Calculated properties

C$_{10}$H$_{16}$CdN$_6$NiO$_2$ (C2/c, monoclinic); r2SCAN+rVV10; elastic tensor component C$_{44}$ 7.0 GPa; elastic tensor component C$_{55}$ 10.9 GPa; elastic tensor component C$_{66}$ 6.2 GPa; elastic tensor component C$_{15}$ -7.8 GPa; elastic tensor component C$_{25}$ -3.9 GPa; elastic tensor component C$_{35}$ -8.3 GPa
C17H23NO4 (P1); r2SCAN+rVV10; NN H–O separation 0.98 Å; NN C–H separation 1.08 Å; distance between nearest carbon atoms 1.39 Å; NN C–O separation 1.40 Å; NN O–N separation 1.45 Å